Simulation summary

Calculations on La2ZnGe3 (Fmmm) with r2SCAN yield a permittivity at 633 nm (ε1) of -1.4 and a permittivity at 633 nm (ε2) of 14.
Calculations on Mo3Rh2Pt2 (P-1) with r2SCAN yield a width of hyperbolic range of 0.00 eV and a mean interband ε2 from 800 to 2500 nm of 78.
With r2SCAN+U, we obtain for Cs3VF6 (R-3m) a distance to the next valence band of its spin of 0.00 eV.
Calculations on BaZnS2 (Pnma) with r2SCAN+rVV10 yield a nearest neighbours (Zn–S) of 2.23 Å and a nearest neighbours (Ba–S) of 3.09 Å.
With r2SCAN+rVV10, we obtain for AgIn3Sn2Se8 (R3m) a plasma frequency of 2.14 eV, a rms Fermi velocity of 5.07 ×10⁵ m/s, a resistivity times mean free path of 56.0 ×10⁻¹⁶ Ω m², a lowest plasma frequency of 1.76 eV, a highest plasma frequency of 2.31 eV and a resistivity times mean free path along best axis of 48.1 ×10⁻¹⁶ Ω m².
With r2SCAN+U, we obtain for Ag3Ni2PtO6 (C2/m) an electrons per atom (filled shells, Ag 4d) of 9.7, a band centre from the Fermi level (filled shells, Ag 4d) of -3.60 eV, an electrons per atom (filled shells, Ni 3d) of 8.2, a band centre from the Fermi level (filled shells, Ni 3d) of -2.93 eV, an electrons per atom (filled shells, Pt 5d) of 7.6 and a band centre from the Fermi level (filled shells, Pt 5d) of -3.93 eV.
Calculations on Y2Rh5InGa2 (P4/mbm) with r2SCAN yield an interband ε2 (3 eV) of 10 and an interband ε2 (5 eV) of 9.0.
Calculations on Sc4NbRh5 (P4/mmm) with r2SCAN yield an interband ε2 (0.5 eV) of 94, an interband ε2 (0.75 eV) of 58, an interband ε2 (1 eV) of 33, an interband ε2 (1.25 eV) of 28, an interband ε2 (1.5 eV) of 19 and an interband ε2 (2 eV) of 12.